Calculated properties

Q: What does PBEsol give for Cu2SiSeTe2 in Cmc21 (remark: doubtful: the gap is so narrow that the bands may be inverted)?
A: The effective mass of electrons is 0.39 m₀.

Q: What does LAK give for WNbFe in Imma?
A: The density of electronic states g(E) within roughly 0.2 eV on either side of the Fermi level is 0.668 states/eV per atom, the electron spin polarization in an energy window around EF is -8.44 % and the maximum local spin moment is 2.359 μ_B.

Q: What does PBEsol give for Mg3HgO4 in P-43m?
A: The formation energy is -2.0 eV/atom.

Q: What does HSE06 give for η-AuSn4 in Ccce (uniaxial strain ε = -0.8% along [001])?
A: The density of electronic states g(E) within roughly 0.2 eV on either side of the Fermi level is 0.380 states/eV per atom, the strain energy Es is 0.485 meV per atom and the uniaxial normal stress (compression negative) is -0.588 GPa.

Task: estimate the PET-OMat-S (machine-learned potential) result for Nb3IrNi2 in P4/mmm.
Answer: formation energy -0.2 eV/atom

Task: estimate the r2SCAN result for Zr6ZnSn in Pm-3.
Answer: formation energy -0.3 eV/atom

Q: What does PBEsol give for Sc3GeO in Pm-3m?
A: The incompressibility is 117 GPa.

Q: What does rVV10 give for HfSeH2 in R-3m ((0001) plane strained biaxially by -1%)?
A: The lowest q = 0 optical phonon frequency ν_opt (minus sign if imaginary) is 43.37 cm^-1.

Q: What does PBEsol+D3(BJ) give for F in C2/m (remark: without LO-TO splitting)?
A: The top zone-centre optical mode is 956 cm^-1.

Q: What does PBEsol give for ordered Sn0.25Si0.75 in R-3m ((0001) plane strained biaxially by +1.5%)?
A: The average volume per atom is 24 Å³/atom.

Task: estimate the PBEsol result for Ti5Re3 in P4/mmm.
Answer: formation energy -0.3 eV/atom

Q: What does r2SCAN+D3(BJ)-ATM give for Rb3TaSe2Po2 in Fmm2?
A: The hole effective mass (harmonic mean over directions) is 0.834 m₀.